First-principles data

## bare amorphous HfO2, reaction [C6H5N]H* + Hf(NMe2)4 → [C6H5N]Hf(NMe2)3* + HNMe2 (Hf(NMe2)4 = tetrakis(dimethylamido)hafnium) at a full inhibitor layer of aniline (bound by aniline → C6H6N* + H*; 1.7 per nm²), 1.19 nm² cell, gas at 10 Pa
transition-state theory on HSE06-D3(BJ)//r²SCAN+rVV10 results
remark: not checked against measurements; one patch of a glass that a learned potential made; with estimated vibrations
activation energy for reaction out of the adsorbed state from the Arrhenius equation at 250 °C: 2.05 eV
lg(k/s⁻¹) for the reaction starting from the adsorbed state, 250 °C: -6.6
log10(k_rev/s⁻¹) at 250 °C: 4.8
log10 of the reaction probability at 250 °C: -12.5

## amorphous SiO2 with 4.1 OH/nm², reaction O-H* + AlHMe2 → O-AlHMe* + CH4 (AlHMe2 = hydridodimethylaluminium), lateral cell area 1.45 nm², under 10 Pa of gas
transition-state theory on rev-vdW-DF2//r²SCAN+rVV10 results
remark: this method missed its lab check on sticking probabilities; one patch of a glass that a learned potential made; the slab has a lower form
activation energy for reaction out of the adsorbed state from the Arrhenius equation at 250 °C: 0.23 eV
lg(k/s⁻¹) for the reaction starting from the adsorbed state, 250 °C: 10.2
log10(k_rev/s⁻¹) at 250 °C: 1.6
log10 of the reaction probability at 250 °C: 0.0

## TiN(100) (clean surface), reaction [C4H9S]* + WOCl4 → Cl* + [C4H9S]WOCl3 at a full inhibitor layer of butanethiol (bound by BuSH → C4H9S* + ½ H2; 5.6 per nm²), lateral cell area 1.78 nm², under 10 Pa of gas
transition-state theory on r²SCAN+rVV10 results
remark: not checked against measurements; from a constrained structure, not a true saddle; the adsorbed precursor is ionized, so this holds only at about one per cell; the reference layer relaxed to a lower form; the top may be a constrained point on the way into the layer; with estimated vibrations
activation energy for reaction out of the adsorbed state from the Arrhenius equation at 400 °C: 1.92 eV
log₁₀ of the Arrhenius prefactor for the surface reaction starting from the adsorbed state, in s⁻¹, at 400 °C: 12.2
lg(k/s⁻¹) for the reaction starting from the adsorbed state, 400 °C: -2.2